According to optB88-vdW, a (10-10) surface slab of B6MgSc2 (thickness ≈ 14 Å, indexed as {11-20} in the underlying hexagonal cell, Y substituted for the outermost Sc) has a calculated band-gap energy of 0.00 eV.
According to HISS, the (100) surface of Ga2AlNP2 (space group I-4m2) (5.5 Å film) has a calculated lowest direct bandgap of 1.711 eV.
At the r²SCAN level, a neutral Ge vacancy (site 2 of 2) in SnGe2Si5 (space group Pmm2) (32-atom cell) shows an average outward relaxation of the first-neighbor shell around the defect of -0.644 Å and a largest displacement of a host atom of 2.341 Å.
At the GGA-PBEsol level, Al2BaZn (space group R-3m) shows a lowest optical phonon frequency at Γ (imaginary shown as negative) of 60.62 cm⁻¹.
According to DFT-LDA, a Ni(In)^{×} center in AgIn4Ni (space group P4/mmm) (cell size N_atoms = 24) has a density of states N(E) averaged over approximately EF ± 0.4 eV of 0.495 states/eV per atom.
According to HSE12s, the Co2Ge3O8 (110) surface (space group C2/m) (14.7 Å thick film) has a largest on-site spin moment of 2.713 μ_B.
According to r2SCAN+rVV10, As5Ba3Hf3P (space group Cm) has a formation energy per atom of -1.30 eV atom⁻¹.
According to PET-MAD-S 1.6 (machine-learned potential), Au2BiIn2 (space group Cmc2_1) has a lowest optical phonon frequency at Γ (imaginary shown as negative) of 30.07 cm⁻¹.
According to PET-OMAD-S+D3(BJ) (machine-learned potential), ordered Al0.25In0.5Ga0.25Te0.25Se0.25S0.5 (space group Pm) has a Debye temperature ΘD from the average sound velocity of 225.1 K.
According to r²SCAN, the InNi8 (110) surface (space group I4/mmm) (10.7 Å thick film) has a density of states N(E) averaged over approximately EF ± 0.2 eV of 1.227 states/eV per atom, a spin polarisation of the electronic states near the Fermi level of -67.25 % and a largest on-site spin moment of 0.681 μ_B.
At the r²SCAN level, a Va(Y)^{×} center in a sheet of SiTe3Y (cell size N_atoms = 40) shows a thickness excluding van der Waals radii of 3.990 Å, an average outward relaxation of the first-neighbor shell around the defect of 0.009 Å and a largest displacement of a host atom of 0.120 Å.
According to HSE, a Bi(Te) center (site 2 of 3) in Ba2GaTe4 (space group P2_1/m) (1-in-16 replacement) (remark: doubtful: the k-mesh, or the interpolation on it, may be too coarse) has a ΔE_sub of 2.36 eV.
According to r²SCAN, the (10-11) surface of Ir3Cu2 (space group R-3m) (4.6 Å film) (remark: doubtful: the cells may differ in a second way, such as a distortion that only some of them made, so their differences needn't come from the stated change) has a density of states N(E) averaged over approximately EF ± 0.2 eV of 1.275 states/eV per atom.
At the r²SCAN level, the (10-10) surface of CaNi2 (space group P63/mmc) (13.0 Å film) shows a γ_surf of 1.07 J/m2.
At the HSE level, the As2In3Sb (010) surface (space group Cmc2_1) (11.4 Å thick film) (remark: doubtful: it includes the strain energy of another functional's geometry) shows a γ_surf of 0.44 J/m2.
According to r²SCAN, Al3Ga2InP5Sb (space group R3) has a calculated band-gap energy of 1.55 eV.
According to r2SCAN+rVV10, the Pd3V2 (110) surface (space group Cmcm) (8.9 Å thick film) has a work function φ of 4.08 eV.
At the AM05 level, a Te(Sb) center in ordered AlAs0.5Sb0.5 (space group R-3m) (1-in-13 replacement) shows a density of states N(E) averaged over approximately EF ± 0.4 eV of 0.363 states/eV per atom.
At the GGA-PBEsol level, the Co3FePd2 (10-10) surface (space group P-3m1) (9.0 Å thick film) shows a calculated band-gap energy of 0.00 eV.
According to r2SCAN+D3(BJ), a 2D sheet of CdClI (space group P2_1/m) (layer number N = 1) has a formation energy per atom of -1.12 eV atom⁻¹.
At the PET-OMAD-S (machine-learned potential) level, Br6InSnY (space group P312) shows a formation energy per atom of -1.36 eV atom⁻¹.
At the r2SCAN+D3(BJ) level, B5CMo4Sc4 (space group P1) (remark: doubtful: it includes the strain energy of another functional's geometry) shows a Sc2Mo2C3–Sc2Mo2B3 mixing energy (C2/m endmembers as reference) of 11.22 meV/atom.
At the r²SCAN level, Br4Cs2ITl3 (space group Cm) shows a Cs2Tl3I5–Cs2Tl3Br5 mixing energy (C2/m endmembers as reference) of 4.744 meV/atom.
According to PET-MAD-S 1.6 (machine-learned potential), the (10-10) surface of CdSnS2 (space group P63mc) (14.1 Å film) (remark: doubtful: the cells may differ in a second way, such as a distortion that only some of them made, so their differences needn't come from the stated change) has a γ_surf of 0.14 J/m2.